DFT results

Formula & Space group & Case & Theory & Remark & Ionisation energy [eV] \\
\hline
monoclinic BiAgBaTe$_{3}$ & P2$_{1}$/m & (010)-oriented surface, 6.8 Å slab & r2SCAN+rVV10 & - & 4.60 \\
tetragonal Zn$_{2}$HgSSe$_{2}$ & I$\bar{4}$m2 & (100)-oriented surface, 4.0 Å slab & TASK & - & 5.50 \\
CaSn2Te3 & - & (001) film, about 13 Å thick ({110} on the underlying cubic axes), with Se for the outermost Te & HSE06 & - & 5.40 \\
CsCaBr3 & Cmcm & (110) surface, 12.4 Å film & r2SCAN & - & 6.56 \\
NiWO4 & P2/c & (010) surface, 5.6 Å film & r2SCAN+rVV10 & not the ground state & 8.06 \\
monoclinic MnCa$_{5}$P$_{4}$ & Cm & (010)-oriented surface, 4.0 Å slab & r2SCAN & not the ground state & 3.36 \\
InGaSe3 & Cc & (010) surface, 6.0 Å film & r2SCAN+D3(BJ)-ATM & - & 6.06 \\
KNaSmNbO5 & P4/nmm & (100) surface, 8.5 Å film & PBEsol & - & 2.89 \\
rhombohedral ordered Mg$_{0.25}$Cd$_{0.5}$Zn$_{0.25}$S & R3m & (11$\bar{2}$0)-oriented surface, 8.0 Å slab & WC & - & 6.12 \\
tetragonal ZnLaPO & P4/nmm & (101)-oriented surface, 7.3 Å slab & HSE06 & - & 3.27 \\
Mg2Zn3Se5 & I-4m2 & (100) surface, 4.1 Å film & HSE06 & - & 6.68 \\
AsP & R-3m & sheet, 1 layer & HSEsol & doubtful: this k-mesh is coarse for a metal & 6.12 \\
orthorhombic ordered In$_{0.5}$Ga$_{0.5}$As & Pmc2$_{1}$ & (010)-oriented surface, 7.2 Å slab & MGGAC & - & 5.48 \\
rhombohedral ScKS$_{2}$ & R$\bar{3}$m & (11$\bar{2}$0)-oriented surface, 9.5 Å slab & PBEsol & - & 4.46 \\
orthorhombic CdCa$_{2}$As$_{2}$ & Cmc2$_{1}$ & (110)-oriented surface, 12.4 Å slab & LDA & - & 3.39 \\
tetragonal HgAg$_{2}$SiSe$_{4}$ & I$\bar{4}$2m & (100)-oriented surface, 8.8 Å slab & WC & - & 5.33 \\